Computed values

CsPt$_2$Se$_3$ (space group R$\bar{3}$m), -0.5% biaxial strain in the (0001) plane by DFT (PBE) => reciprocal of the direction-averaged inverse hole effective mass 1.263 m_0
MgZn$_2$O$_3$ (space group Cc), -4.5% uniaxial strain along [001], other dimensions held by optB88-vdW => reciprocal of the direction-averaged inverse hole effective mass 0.823 m_0
In$_2$Ga$_3$Al$_3$N$_8$ (space group Pm), +0.5% biaxial strain in the (100) plane by DFT-LDA => reciprocal of the direction-averaged inverse hole effective mass 0.548 m_0
NaSb$_2$NbO$_6$ (space group P4mm), at 1 GPa by rev-vdW-DF2 => reciprocal of the direction-averaged inverse hole effective mass 1.077 m_0